Calculated properties

compound; symmetry; system; functional; result; measured
IrMoO₆; Pn-3; -; r2SCAN+U; "density 6.36 g/cm³; energy above competing phases 99 meV/atom; states at Fermi level 0.13 per eV per atom"; -
KRuO₃; R-3; -; r2SCAN meta-GGA; "density 4.29 g/cm³; energy above competing phases 31 meV/atom; cohesive energy 4.53 eV/atom"; -
SrZnSn; P6₃/mmc; -; r2SCAN meta-GGA; "density 5.33 g/cm³; energy above competing phases -47 meV/atom; cohesive energy 2.80 eV/atom; states at Fermi level 0.13 per eV per atom"; -
CuNiGeO₄; Imma; -; r2SCAN+U; "density 6.05 g/cm³; energy above competing phases 48 meV/atom"; -
Sc₂GeS₅; P2₁/c; -; r2SCAN+rVV10; "density 3.04 g/cm³; energy above competing phases 48 meV/atom; cohesive energy 4.97 eV/atom"; -
ScGe₃N₅; Pbca; -; r2SCAN meta-GGA; "density 4.88 g/cm³; energy above competing phases 45 meV/atom; cohesive energy 4.97 eV/atom"; -
NiPdF₄; I4₁/a; -; r2SCAN+U; "density 5.33 g/cm³; energy above competing phases 15 meV/atom"; -
Ge₂SbTe₂; R3m; -; vdW-DF3-opt2; density 6.15 g/cm³; -
Cu₂CoSe₃; C2/m; -; r2SCAN+rVV10; "density 6.41 g/cm³; energy above competing phases 148 meV/atom; cohesive energy 3.70 eV/atom; states at Fermi level 0.51 per eV per atom"; -
Ga₂C; C2; -; r2SCAN meta-GGA; "density 5.29 g/cm³; energy above competing phases 30 meV/atom; cohesive energy 4.40 eV/atom; states at Fermi level 0.14 per eV per atom"; -
Cu₂IrO₄; P4₁22; -; r2SCAN meta-GGA; "density 8.43 g/cm³; energy above competing phases 136 meV/atom; cohesive energy 4.46 eV/atom; states at Fermi level 0.38 per eV per atom"; -
VSb3S6; Cmcm; -; r2SCAN+rVV10; "density 3.90 g/cm³; energy above competing phases 177 meV/atom; cohesive energy 3.56 eV/atom"; -
Fe₃Rh₅Si₂; P4/mbm; -; r2SCAN meta-GGA; "density 8.87 g/cm³; energy above competing phases 207 meV/atom; cohesive energy 5.38 eV/atom; states at Fermi level 0.51 per eV per atom"; -
LiSrCuGeSe₄; I-4; -; r2SCAN+rVV10; "density 4.83 g/cm³; energy above competing phases 26 meV/atom; cohesive energy 3.86 eV/atom"; -
Ga₂RuO₆; Pna2₁; -; r2SCAN meta-GGA; "density 5.49 g/cm³; energy above competing phases 71 meV/atom; cohesive energy 4.72 eV/atom"; -
AlMo₄N₅; R-3m; -; r2SCAN meta-GGA; "density 8.24 g/cm³; energy above competing phases 103 meV/atom; cohesive energy 5.66 eV/atom; states at Fermi level 0.25 per eV per atom"; -
Rb₂BaTe₂O₈; R-3m; -; r2SCAN meta-GGA; "density 4.72 g/cm³; energy above competing phases 30 meV/atom; cohesive energy 4.06 eV/atom"; -
SrMnGa₂O₆; I4₁/a; -; r2SCAN+U; "density 4.60 g/cm³; energy above competing phases 116 meV/atom"; -
Sn₃As₂; R-3m; no spin; r2SCAN+rVV10; "density 6.66 g/cm³; cohesive energy 3.37 eV/atom; states at Fermi level 0.288 per eV per atom"; -
YRhZnSi; Cmcm; -; r2SCAN meta-GGA; "density 6.46 g/cm³; energy above competing phases 150 meV/atom; cohesive energy 4.69 eV/atom; states at Fermi level 0.53 per eV per atom"; -
Zn₂MoO₅; P2₁2₁2₁; -; r2SCAN meta-GGA; "density 4.66 g/cm³; energy above competing phases 32 meV/atom; cohesive energy 4.71 eV/atom"; -
cesium perchlorate; I-4; -; r2SCAN meta-GGA; "density 3.36 g/cm³; energy above competing phases 45 meV/atom; cohesive energy 2.95 eV/atom"; CsClO4 (Pnma): density = 3.327 g/cm³ (298 K)
NiAs₂S₄; Fd-3m; -; r2SCAN+rVV10; "density 4.31 g/cm³; energy above competing phases 181 meV/atom; cohesive energy 3.44 eV/atom; states at Fermi level 0.47 per eV per atom"; -
Sb₄As₂Te₃; R-3m; -; r2SCAN+D4; "density 6.24 g/cm³; states at Fermi level 0.078 per eV per atom"; -